DFT results

[PET-OMat-S (machine-learned potential)] Pd5Sn (Cmme): volume = 16.0 Å³/atom
[r2SCAN+D3(BJ)-ATM+SOC] Cd3S2Te (Imm2, No. 44), (010) facet, 19.3 Å thick film: E_vac − E_CBM = 4.25 eV